According to r2SCAN, from the Fermi surface, AlTi₄Si₂N₈ (space group R3m) has an average plasma frequency ωp of 3.64 eV. At the r2SCAN, from the Fermi surface level, Sn4Sb (space group R-3m) shows an average plasma frequency ωp of 6.92 eV. According to r2SCAN, from the Fermi surface, Cu3Ti-type Cu₃Sn has an average plasma frequency ωp of 7.43 eV. At the r2SCAN+rVV10, from the Fermi surface level, the tin antimonide SnSb₂ (space group P4/mmm) shows an average plasma frequency ωp of 9.77 eV. According to r2SCAN, from the Fermi surface, SrCaNi2H6 (space group Fm-3m) has an average plasma frequency ωp of 5.15 eV. According to r2SCAN, from the Fermi surface, the Nb-Mn-Co compound NbMnCo₂ (space group Fm-3m) has an average plasma frequency ωp of 3.89 eV. According to r2SCAN, from the Fermi surface, the barium bismuth cadmium oxide Ba₂BiCdO₆ (space group Fm-3m) has an average plasma frequency ωp of 2.76 eV. At the r2SCAN, from the Fermi surface level, In3SiS4 (space group I-43m) shows an average plasma frequency ωp of 2.55 eV. At the r2SCAN, from the Fermi surface level, Cu3Zn2Ga (space group P2/c) shows an average plasma frequency ωp of 8.13 eV. According to r2SCAN, from the Fermi surface, indium antimony telluride (space group Immm) has an average plasma frequency ωp of 5.66 eV. According to r2SCAN, from the Fermi surface, the tantalum niobium carbide Ta₄Nb₂C₅ (space group R-3m) has an average plasma frequency ωp of 4.27 eV. According to r2SCAN, from the Fermi surface, the W-Al compound W₃Al (space group Pm-3n) has an average plasma frequency ωp of 4.64 eV. According to r2SCAN, from the Fermi surface, AlGe₂N₄ (space group I-42d) has an average plasma frequency ωp of 2.28 eV. According to r2SCAN, from the Fermi surface, RbBaBiInO₆ (space group F-43m) has an average plasma frequency ωp of 1.28 eV. According to r2SCAN, from the Fermi surface, the titanium palladium antimonide Ti₇Pd₉Sb₉ (space group C2) has an average plasma frequency ωp of 0.98 eV. At the r2SCAN+rVV10, from the Fermi surface level, the thallium strontium tin oxide TlSrSn₂O₆ (space group Fm-3m) shows an average plasma frequency ωp of 2.54 eV. At the r2SCAN, from the Fermi surface level, the V-Ru compound VRu (space group P4/nmm) shows an average plasma frequency ωp of 5.37 eV. At the r2SCAN, from the Fermi surface level, Zn5Ga4Al (space group P4/mmm) shows an average plasma frequency ωp of 10.71 eV. According to r2SCAN, from the Fermi surface, YPdGa2 (space group Cmcm) has an average plasma frequency ωp of 4.44 eV. According to r2SCAN, from the Fermi surface, NaCl-type PaAs has an average plasma frequency ωp of 2.44 eV. According to r2SCAN, from the Fermi surface, the lutetium palladium antimonide Lu₃Pd₈Sb₄ (space group Fm-3m) has an average plasma frequency ωp of 2.64 eV. At the r2SCAN, from the Fermi surface level, the yttrium rhodium germanide YRhGe (space group Pnma) shows an average plasma frequency ωp of 3.04 eV. At the r2SCAN+rVV10, from the Fermi surface level, Ge₄S₅ (space group I4/m) shows an average plasma frequency ωp of 4.27 eV. According to r2SCAN, from the Fermi surface, La5Rh3 (space group I-4) has an average plasma frequency ωp of 0.87 eV. At the r2SCAN, from the Fermi surface level, CsHf4Zr6As8Te4 (space group P2/m) shows an average plasma frequency ωp of 3.01 eV. According to r2SCAN+rVV10, from the Fermi surface, NaSc2ZrO2N2 (space group R-3m) has an average plasma frequency ωp of 3.67 eV. At the r2SCAN, from the Fermi surface level, Mn₂NTe (space group P4/nmm) shows an average plasma frequency ωp of 2.62 eV. At the r2SCAN, from the Fermi surface level, the Nb-W compound NbW₃ (space group Immm) shows an average plasma frequency ωp of 6.76 eV. According to r2SCAN, from the Fermi surface, the technetium manganese boride TcMnB₂ (space group I4₁md) has an average plasma frequency ωp of 3.50 eV. At the r2SCAN, from the Fermi surface level, the Ta-Mo compound TaMo (space group Pm-3m) shows an average plasma frequency ωp of 8.08 eV. At the r2SCAN, from the Fermi surface level, Pt2Ag4Zn (space group I4/mmm) shows an average plasma frequency ωp of 7.63 eV. According to r2SCAN, from the Fermi surface, the Zr-Co-Sn compound Zr₆CoSn₂ (space group P-62m) has an average plasma frequency ωp of 3.76 eV.